Computed values

| Crystal | Symmetry | Theory | Remark | Bulk over shear modulus | Longitudinal sound speed [km/s] | Transverse sound speed [km/s] | Mean sound speed [km/s] | Debye temperature [K] | Minimum lattice thermal conductivity [W/(m K)] |
|---|---|---|---|---|---|---|---|---|---|
| Al5AgPtSr | #44 | r²SCAN | metallic, and in good metals electrons carry most of the heat | 1.64 | 5.23 | 3.03 | 3.37 | 374 | 0.87 |